DFT results

H interstitial near the interface of pseudomorphic Al0.25Ga0.75N with GaN(0001), 5.2 Å into the Al0.25Ga0.75N from interface 2, the N face, (000-1), of GaN against Al0.25Ga0.75N, bonded to 1 Ga + 1 N at charge +1, bonded to 3 Ga at charge -1 | HISS (remark: one site in one model; shallow levels aren't counted) | charge state with minimum formation energy at the GaN VBM: 1 e | stable charge q at the GaN conduction-band edge Fermi level position: -1 e
missing O atom near the interface of an Al2O3 film on GaN(0001), a-Al2O3 on Ga-face GaN(0001), interface 1, 1.1 Å into the a-Al2O3, 2 Al + 1 Ga neighbours | hybrid DFT (HSE06) (remark: one site in one model; shallow levels aren't counted; includes a wider rearrangement of the stack; a lower structure may be missing) | charge state with minimum formation energy at the GaN VBM: 2 e | stable charge q at the GaN conduction-band edge Fermi level position: 0.00 e
O vacancy with added F near the interface of SiO2 on the polar faces of GaN, a-SiO2/GaN(0001) Ga-face, interface 1, 0.7 Å into the a-SiO2 | DFT (r2SCAN) (remark: one site in one model; shallow levels aren't counted) | charge state with minimum formation energy at the GaN VBM: 1 e | stable charge q at the GaN conduction-band edge Fermi level position: 0.00 e